DFT results

r²SCAN+rVV10 run on TlNaTe2 (I-42d) finished: ρ_calc = 5.17 g/cm3, decomposition energy (negative if stable) = 103 meV per atom, cohesive energy per atom = 2.59 eV/atom
DFT (r2SCAN) run on Ca2Na4O (P-3m1) finished: ρ_calc = 1.50 g/cm3, decomposition energy (negative if stable) = 124 meV per atom, cohesive energy per atom = 2.41 eV/atom, DOS at EF = 0.44 per eV per atom
r²SCAN+rVV10 run on SnIn2Te3 (P3m1) finished: ρ_calc = 5.76 g/cm3, decomposition energy (negative if stable) = 27 meV per atom, cohesive energy per atom = 3.05 eV/atom, DOS at EF = 0.07 per eV per atom
DFT (r2SCAN) run on Fe2MnGeN (I4/mcm) finished: ρ_calc = 7.12 g/cm3, decomposition energy (negative if stable) = 110 meV per atom, cohesive energy per atom = 4.41 eV/atom, DOS at EF = 0.44 per eV per atom
DFT (r2SCAN) run on GeSi4S6 (F-43m) finished: ρ_calc = 2.30 g/cm3, decomposition energy (negative if stable) = 40 meV per atom, cohesive energy per atom = 4.24 eV/atom
r²SCAN+rVV10 run on In3Tl3Cd7RbSb13 (R3m) finished: ρ_calc = 6.41 g/cm3, decomposition energy (negative if stable) = 36 meV per atom, cohesive energy per atom = 2.40 eV/atom
DFT (r2SCAN) run on GaIrSi6 (R-3m) finished: ρ_calc = 4.81 g/cm3, decomposition energy (negative if stable) = 77 meV per atom, cohesive energy per atom = 4.89 eV/atom, DOS at EF = 0.16 per eV per atom
DFT (r2SCAN) run on BiHf2N (P6_3/mmc) finished: ρ_calc = 13.70 g/cm3, decomposition energy (negative if stable) = 212 meV per atom, cohesive energy per atom = 5.82 eV/atom, DOS at EF = 0.40 per eV per atom
hybrid DFT (HSE06) run on Li6Hf2Zr5TiNi8In6Pb2 (Cm) finished: ρ_calc = 7.77 g/cm3, decomposition energy (negative if stable) = 146 meV per atom
DFT (r2SCAN) run on AlCo8Mn4Si3 (Pm-3m) finished: ρ_calc = 7.58 g/cm3, decomposition energy (negative if stable) = -3 meV per atom, cohesive energy per atom = 4.74 eV/atom, DOS at EF = 0.33 per eV per atom
r²SCAN+rVV10 run on Bi3TeSe6 (P21/m) finished: ρ_calc = 6.72 g/cm3, decomposition energy (negative if stable) = 69 meV per atom, cohesive energy per atom = 2.90 eV/atom, DOS at EF = 0.05 per eV per atom
DFT (r2SCAN) run on ZnMgO2 (P4/nmm) finished: ρ_calc = 5.31 g/cm3, decomposition energy (negative if stable) = 51 meV per atom, cohesive energy per atom = 4.47 eV/atom